Calculated properties

LDA predicts that RbKO2 in C2/c (+2.25% uniaxial strain along [001]) has an energy relative to the unstrained cell of 1.052 meV/atom and a uniaxial stress, positive in tension of 0.803 GPa. PET-OMat-S (machine-learned potential) gives Hg1 Na2 Se2 in I4/mmm (+1.6% biaxial strain in the (001) plane) an energy relative to the unstrained cell of 2.022 meV/atom and a mean in-plane stress, positive in tension of 0.643 GPa. PET-OMat-S+D3(BJ) (machine-learned potential) gives CdI2-type stannic selenide (+4.5% shear strain between [11-20] and [1-100]) an energy relative to the unstrained cell of 5.744 meV/atom and a shear stress of 1.569 GPa. r²SCAN gives Cd1 Cs2 S2 in Ibam (+0.8% biaxial strain in the (010) plane) an energy relative to the unstrained cell of 0.574 meV/atom and a mean in-plane stress, positive in tension of 0.321 GPa. GFN1-xTB (tight binding) predicts that zinc-blende SiGe (+4.5% shear strain between [001] and [110]) has an energy relative to the unstrained cell of 7.069 meV/atom and a shear stress of 2.184 GPa. r²SCAN gives palmierite-type strontium orthovanadate (-2.4% biaxial strain in the (0001) plane) an energy relative to the unstrained cell of 7.494 meV/atom and a mean in-plane stress, positive in tension of -3.710 GPa. r²SCAN predicts that magnesium boronitride in P4/mmm (+0.8% biaxial strain in the (001) plane) has an energy relative to the unstrained cell of 1.090 meV/atom and a mean in-plane stress, positive in tension of 2.272 GPa. AM05 gives half-Heusler TiPtGe in F-43m (-1.6% biaxial strain in the (001) plane) an energy relative to the unstrained cell of 5.050 meV/atom and a mean in-plane stress, positive in tension of -3.081 GPa. EAM (force field) predicts that CoNi3 in R-3m (+2.4% biaxial strain in the (0001) plane, other dimensions held) has an energy relative to the unstrained cell of 12.81 meV/atom and a mean in-plane stress, positive in tension of 7.659 GPa. PBEsol+D3 predicts that Ag1 Bi1 F4 in I41/amd (+2.4% biaxial strain in the (001) plane, other dimensions held) has an energy relative to the unstrained cell of 9.790 meV/atom and a mean in-plane stress, positive in tension of 3.903 GPa. MACE-MPA-0 (machine-learned potential) predicts that Sn1 Sr4 Te5 in I4/mmm (-1.5% uniaxial strain along [001]) has an energy relative to the unstrained cell of 2.279 meV/atom and a uniaxial stress, positive in tension of -1.348 GPa. PBEsol+D3(BJ) predicts that Ag2 Ba2 F2 Se1 Te1 in P4mm (+3% biaxial strain in the (100) plane, other dimensions held) has an energy relative to the unstrained cell of 14.09 meV/atom and a mean in-plane stress, positive in tension of 3.472 GPa. r²SCAN predicts that O4 Sb1 Sc1 in Cmmm (-2% biaxial strain in the (010) plane) has an energy relative to the unstrained cell of 19.37 meV/atom and a mean in-plane stress, positive in tension of -13.19 GPa. PBEsol gives Be1 Te2 Zn1 in P3m1 (-2.25% biaxial strain in the (0001) plane, other dimensions held) an energy relative to the unstrained cell of 11.17 meV/atom and a mean in-plane stress, positive in tension of -3.260 GPa. PBEsol predicts that Al2 Bi3 Ga3 Sb2 in C2 (+2.4% biaxial strain in the (001) plane, other dimensions held) has an energy relative to the unstrained cell of 11.10 meV/atom and a mean in-plane stress, positive in tension of 2.315 GPa. rVV10 predicts that Sn2S3Se in P-1 (-0.8% biaxial strain in the (100) plane) has an energy relative to the unstrained cell of 1.258 meV/atom and a mean in-plane stress, positive in tension of -1.020 GPa. PET-MAD-S 1.6 (machine-learned potential) predicts that hexagonal close-packed titanium (-1.2% biaxial strain in the (10-10) plane) has an energy relative to the unstrained cell of 1.619 meV/atom and a mean in-plane stress, positive in tension of -1.166 GPa. r²SCAN predicts that full-Heusler NbFe2Al in Fm-3m (+1% biaxial strain in the (110) plane) has an energy relative to the unstrained cell of 3.429 meV/atom and a mean in-plane stress, positive in tension of 4.507 GPa. PET-OMAD-S (machine-learned potential) gives Al1 P1 Si1 in P3m1 (-3% uniaxial strain along [0001]) an energy relative to the unstrained cell of 8.092 meV/atom and a uniaxial stress, positive in tension of -4.218 GPa. PBEsol gives NaLiCdO2 in P3m1 (-1.5% biaxial strain in the (11-20) plane) an energy relative to the unstrained cell of 2.159 meV/atom and a mean in-plane stress, positive in tension of -1.901 GPa. PBEsol gives wurtzite-stannite Cu2CdSiSe4 (+2% uniaxial strain along [100], other dimensions held) an energy relative to the unstrained cell of 2.788 meV/atom and a uniaxial stress, positive in tension of 2.018 GPa. r²SCAN gives Ag2 Mg2 P4 Sr3 in P-3m1 (+2% biaxial strain in the (10-10) plane, other dimensions held) an energy relative to the unstrained cell of 7.816 meV/atom and a mean in-plane stress, positive in tension of 2.560 GPa. LDA predicts that Bi3AsSe6 in R3m (+2% biaxial strain in the (0001) plane, other dimensions held) has an energy relative to the unstrained cell of 8.097 meV/atom and a mean in-plane stress, positive in tension of 2.409 GPa. MACE-MPA-0 (machine-learned potential) gives As1 Cd1 In1 S1 in R3m (-0.75% uniaxial strain along [0001]) an energy relative to the unstrained cell of 0.404 meV/atom and a uniaxial stress, positive in tension of -0.612 GPa.